First-principles data

anticotunnite dilithium oxide, at 8 GPa; HSE; calculated smallest valence-to-conduction band gap at the same k-point 8.398 eV; hole eff. mass (directional harmonic avg.) 1.420 m₀
AlAsIn₂Sb₂ (space group Cm); TPSSh; calculated smallest valence-to-conduction band gap at the same k-point 0.704 eV
S₃Se₇Sn₂Zr₃ (space group P3m1); r2SCAN+rVV10; calculated smallest valence-to-conduction band gap at the same k-point 1.232 eV
CH₃N₃O₂Se (space group P-1); rVV10; calculated smallest valence-to-conduction band gap at the same k-point 3.004 eV
Ag₂BrCl₃Cs₃I (space group I-4m2); B1WC; calculated smallest valence-to-conduction band gap at the same k-point 3.665 eV
C₇H₅ClO₂ (space group P2₁); r2SCAN+rVV10; calculated smallest valence-to-conduction band gap at the same k-point 2.420 eV
3R-MoS2 (space group R3m), +4.5% shear strain between [1-100] and [0001]; r2SCAN50; calculated smallest valence-to-conduction band gap at the same k-point 4.537 eV
CdFO₂Sb (space group P2₁/m); HSE06+D3; calculated smallest valence-to-conduction band gap at the same k-point 3.176 eV; hole eff. mass (directional harmonic avg.) 0.809 m₀
Br₆PdSr (space group R-3); DD-r2SCANH; calculated smallest valence-to-conduction band gap at the same k-point 2.155 eV
C₇H₈N₄S (space group P2₁), at 2 GPa; r2SCAN+D3(BJ); calculated smallest valence-to-conduction band gap at the same k-point 2.741 eV
Cs₂GeMgS₄ (space group I-42m); HSE; calculated smallest valence-to-conduction band gap at the same k-point 3.985 eV; hole eff. mass (directional harmonic avg.) 0.951 m₀
O₉Pb₃SrTa₂ (space group P-3m1); TPSS; calculated smallest valence-to-conduction band gap at the same k-point 2.795 eV
N₂RbV (space group Fd-3m); HSE03; calculated smallest valence-to-conduction band gap at the same k-point 1.116 eV
Ba₃O₇Sn₂ (space group Cmmm), -2.4% biaxial strain in the (100) plane; GGA-PBEsol; calculated smallest valence-to-conduction band gap at the same k-point 2.038 eV
Al₄Ga₄SSe₇ (space group P3m1); rVV10; calculated smallest valence-to-conduction band gap at the same k-point 0.614 eV
Bi₄SSeTe₄ (space group R3m); HSE; calculated smallest valence-to-conduction band gap at the same k-point 0.495 eV